{"formula": "GdInO3", "sg": "P63cm", "xc": "r2SCAN with independent particles and HSE06's gap, at 589 nm", "Δn at 589 nm (for hν < direct E_g)": 0.010, "n at 589 nm (for ħω < direct E_g)": 2.02}
{"formula": "CaY2Ge4O12", "sg": "Cmme", "xc": "r2SCAN with independent particles and HSE06's gap, at 589 nm", "Δn at 589 nm (for hν < direct E_g)": 0.019, "n at 589 nm (for ħω < direct E_g)": 1.79}
{"formula": "La4Ti3O12", "sg": "R-3", "xc": "r2SCAN with independent particles and HSE06's gap, at 589 nm", "Δn at 589 nm (for hν < direct E_g)": 0.129, "n at 589 nm (for ħω < direct E_g)": 2.30}
{"formula": "ZnBeTe2", "sg": "P-4m2", "xc": "r2SCAN+rVV10 with independent particles and HSE06's gap, at 589 nm", "Δn at 589 nm (for hν < direct E_g)": 0.017, "n at 589 nm (for ħω < direct E_g)": 2.88}
{"formula": "Gd2W2O9", "sg": "P2_1/c", "xc": "r2SCAN+U with independent particles and r2SCAN+U's gap, at 589 nm", "Δn at 589 nm (for hν < direct E_g)": 0.145, "n at 589 nm (for ħω < direct E_g)": 2.37}
{"formula": "magnesium cyanamide", "sg": "R-3m", "xc": "r2SCAN with independent particles and HSE06's gap, at 589 nm", "Δn at 589 nm (for hν < direct E_g)": 0.754, "n at 589 nm (for ħω < direct E_g)": 1.91}
{"formula": "calcium azide", "sg": "Fddd", "xc": "r2SCAN with independent particles and HSE06's gap, at 589 nm", "Δn at 589 nm (for hν < direct E_g)": 0.738, "n at 589 nm (for ħω < direct E_g)": 1.98}
{"formula": "chalcopyrite silver aluminium telluride", "xc": "r2SCAN+rVV10 with independent particles and HSE06's gap, at 589 nm", "Δn at 589 nm (for hν < direct E_g)": 0.026, "n at 589 nm (for ħω < direct E_g)": 3.07}
{"formula": "Zn3In2O6", "sg": "P1", "xc": "r2SCAN with independent particles and HSE06's gap, at 589 nm", "Δn at 589 nm (for hν < direct E_g)": 0.036, "n at 589 nm (for ħω < direct E_g)": 2.06}
{"formula": "BaTiOF4", "sg": "Pbcm", "xc": "r2SCAN with independent particles and HSE06's gap, at 589 nm", "Δn at 589 nm (for hν < direct E_g)": 0.127, "n at 589 nm (for ħω < direct E_g)": 1.76}
{"formula": "BeAl2SiN4", "sg": "Pc", "xc": "r2SCAN+rVV10 with independent particles and HSE06's gap, at 589 nm", "Δn at 589 nm (for hν < direct E_g)": 0.034, "n at 589 nm (for ħω < direct E_g)": 2.03}
{"formula": "potassium scandium tungstate", "sg": "C2/m", "xc": "r2SCAN with independent particles and HSE06's gap, at 589 nm", "Δn at 589 nm (for hν < direct E_g)": 0.032, "n at 589 nm (for ħω < direct E_g)": 2.18}
{"formula": "LiMgAlMo3O12", "sg": "R-3", "xc": "r2SCAN with independent particles and HSE06's gap, at 589 nm", "Δn at 589 nm (for hν < direct E_g)": 0.008, "n at 589 nm (for ħω < direct E_g)": 1.89}
{"formula": "LiZnGaSe3", "sg": "Cm", "xc": "r2SCAN+rVV10 with independent particles and HSE06's gap, at 589 nm", "Δn at 589 nm (for hν < direct E_g)": 0.008, "n at 589 nm (for ħω < direct E_g)": 2.54}
{"formula": "Ca3MoO6", "sg": "R-3", "xc": "r2SCAN with independent particles and G0W0's gap, at 589 nm", "Δn at 589 nm (for hν < direct E_g)": 0.028, "n at 589 nm (for ħω < direct E_g)": 2.05}
{"formula": "Mg3NiO4", "sg": "Pm-3m", "xc": "r2SCAN+U with independent particles and r2SCAN+U's gap, at 589 nm", "Δn at 589 nm (for hν < direct E_g)": 0.000, "n at 589 nm (for ħω < direct E_g)": 1.94}
{"formula": "tellurium trioxide", "sg": "R-3c", "xc": "r2SCAN with independent particles and HSE06's gap, at 589 nm", "Δn at 589 nm (for hν < direct E_g)": 0.062, "n at 589 nm (for ħω < direct E_g)": 2.26}
{"formula": "RbInTe2", "sg": "I4/mcm", "xc": "r2SCAN with independent particles and HSE06's gap, at 589 nm", "Δn at 589 nm (for hν < direct E_g)": 0.358, "n at 589 nm (for ħω < direct E_g)": 2.89}
{"formula": "Mn4Ta2O9", "sg": "P-3c1", "xc": "r2SCAN with independent particles and HSE06's gap, at 589 nm", "Δn at 589 nm (for hν < direct E_g)": 0.096, "n at 589 nm (for ħω < direct E_g)": 2.17}
{"formula": "ordered MgTe0.75S0.25", "sg": "Pmm2", "xc": "r2SCAN+rVV10 with independent particles and HSE06's gap, at 589 nm", "Δn at 589 nm (for hν < direct E_g)": 0.019, "n at 589 nm (for ħω < direct E_g)": 2.34}
{"formula": "orthorhombic perovskite lanthanum gallate", "xc": "r2SCAN with independent particles and HSE06's gap, at 589 nm", "Δn at 589 nm (for hν < direct E_g)": 0.027, "n at 589 nm (for ħω < direct E_g)": 2.09}
{"formula": "ordered Mg0.75Hg0.25Te", "sg": "I-42m", "xc": "r2SCAN with independent particles and G0W0's gap, at 589 nm", "Δn at 589 nm (for hν < direct E_g)": 0.020, "n at 589 nm (for ħω < direct E_g)": 2.57}
{"formula": "BaAg2GeS4", "sg": "I-42m", "xc": "r2SCAN with independent particles and HSE06's gap, at 589 nm", "Δn at 589 nm (for hν < direct E_g)": 0.205, "n at 589 nm (for ħω < direct E_g)": 2.54}
{"formula": "La3Lu2Ga3O12 garnet", "xc": "an independent-particle absorption spectrum (r2SCAN, shifted to HSE06's gap)", "Δn at 589 nm (for hν < direct E_g)": 0.000, "n at 589 nm (for ħω < direct E_g)": 1.94, "theoretical energy of the absorption threshold above the fundamental gap [eV]": 0.03, "birefringence at 589 nm": 0.000, "optical constant n at 589 nm": 1.944}